compound & system & functional & result \\
\hline
[Ni(C2H3O3)(H2O)4]+ in water & octahedral, triplet, ligand bound by 1 alcohol OH and 1 carboxyl O, protonated at coordinated alcohol O; ligand, in any protonation state: glycolate & B3LYP-D4/C-PCM with 12 explicit outer waters & average Ni–O bond distance for coordinated carboxy groups 2.048 Å; mean bond length from Ni to the ligand's alcohol OH 2.078 Å; mean Ni–O(H2O) bond length 2.103 Å; hydrogen-bond number NHB (donor: solute, acceptor: outer waters) 8; total number of HBs accepted from the outer solvating waters 5 \\
[Ni(C2F3O2)(H2O)5]+ in water & octahedral, triplet, ligand bound by 1 carboxyl O; ligand, in any protonation state: trifluoroacetate & B3LYP-D4/C-PCM with 12 explicit outer waters & average Ni–O bond distance for coordinated carboxy groups 2.067 Å; mean Ni–O(H2O) bond length 2.106 Å; hydrogen-bond number NHB (donor: solute, acceptor: outer waters) 9; total number of HBs accepted from the outer solvating waters 5 \\
aqueous [Ni(C6H6NO6)(H2O)2]⁻ & octahedral, triplet, ligand bound by 1 amine N and 3 carboxyl O; ligand, in any protonation state: nitrilotriacetate & B3LYP-D4/C-PCM with 12 explicit outer waters & average Ni–O bond distance for coordinated carboxy groups 2.069 Å; Ni–N(ligand amine) distance (mean) 2.116 Å; mean Ni–O(H2O) bond length 2.096 Å; hydrogen-bond number NHB (donor: solute, acceptor: outer waters) 4; total number of HBs accepted from the outer solvating waters 9 \\
aqueous [Ni(C2HO4)(H2O)5]⁺ & octahedral, triplet, ligand bound by 1 carboxyl O, protonated at carboxyl O; ligand, in any protonation state: oxalate & B3LYP-D4/C-PCM with 12 explicit outer waters & average Ni–O bond distance for coordinated carboxy groups 2.052 Å; mean Ni–O(H2O) bond length 2.106 Å; hydrogen-bond number NHB (donor: solute, acceptor: outer waters) 9; total number of HBs accepted from the outer solvating waters 6 \\